Calculated properties

formula	symmetry	system	method	density of states within about 0.2 eV of the Fermi level [states/eV per atom]
SnBiS	C2/m	-	revTPSS	0.233
orthorhombic Y₅ScGa₂O₂	Amm2, No. 38	+1.5% [010]/[100] shear strain	GAM	0.776
trigonal Ru₃Ni₂Cu	P3m1, No. 156	-	TM	1.049
tetragonal BaMgPb	P4/nmm, No. 129	-	WC	0.225
monoclinic Rh₃PtCu₄	P2/m, No. 10	-	GGA-PBEsol	0.891
orthorhombic Ru₃Ir₄Co	Amm2, No. 38	+3% strain applied along the [100] axis	DFT-LDA	1.135
monoclinic Ga₃Te₂Se₂	C2/m, No. 12	-	r2SCAN+rVV10	0.211
cubic MoCr₄Al	F4̄3m, No. 216	-	DFT-LDA	0.651